First-principles data

Crystal & Symmetry & System & Method & Remark & ⁵⁷Fe isotropic HFC constant [MHz] & Anisotropic ⁵⁷Fe hyperfine coupling constant b (A∥ = a + 2b) [MHz] \\
\hline
wurtzite gallium nitride & - & Fe substitutional on Ga neighboring a Mg substitutional on Ga, charge 0, spin 2, about Cs symmetry, nucleus: Fe with 4 N at 1.85 to 1.93 Å, part of the defect and with the most spin & DD-PBE0 on HSE06 geometries & transition-metal guests' couplings missed their lab check; the orbital term is left out, and may be large & -13.8 & -1.58 \\
β-gallium oxide & C2/m & Al substitutional on Ga neighboring a Fe substitutional on Ga, charge +1, spin 2, on the Ga site with 6 O at a mean 2.00 Å and the Ga site with 6 O at a mean 2.00 Å, about C1 symmetry, nucleus: Fe with 6 O at 1.86 to 2.18 Å, part of the defect and with the most spin & PBEsol on HSE06 geometries & transition-metal guests' couplings missed their lab check; the ground state is unsure; the orbital term is left out, and may be large & -13.8 & 4.08 \\